| crystal | symmetry | method | total magnetic moment per atom [Bohr magnetons per atom] |
|---|---|---|---|
| Sr2TiRuO6 | P4/mmm, no. 123 | PBE | 0.02 |